PBEsol gives Si2GeS6 [C2] an energy of mixing from SiS2 and GeS2 in the P3221 structure of -2.012 meV/atom.